{"formula": "Ti2CO", "sg": "R-3m", "xc": "PBEsol", "computed energy band gap [eV]": 0.0}
{"formula": "AlBN2", "sg": "P-6m2, hexagonal", "xc": "HSE06", "computed energy band gap [eV]": 3.6}
{"formula": "PtNiRu2", "sg": "C2/m", "xc": "LAK", "computed energy band gap [eV]": 0.0}
{"formula": "aluminum chloride (AlCl3)", "sg": "C2/m, monoclinic", "case": "biaxially strained by +1.5% in the (001) plane", "xc": "HSE06", "computed energy band gap [eV]": 6.6}
{"formula": "La3N3O4Si2", "sg": "Immm, orthorhombic", "case": "biaxially strained by +2.25% in the (001) plane", "xc": "WC", "computed energy band gap [eV]": 1.2}
{"formula": "ordered Ga0.2Al0.8P", "sg": "R3m, rhombohedral", "xc": "PBEsol", "computed energy band gap [eV]": 1.4}
{"formula": "BrFN2Ti2", "case": "free-standing 2D crystal, +0.5% equibiaxial in-plane strain", "xc": "HSE06", "computed energy band gap [eV]": 1.6}
{"formula": "O2SnZn", "sg": "Cm, monoclinic", "xc": "r²SCAN", "computed energy band gap [eV]": 1.9}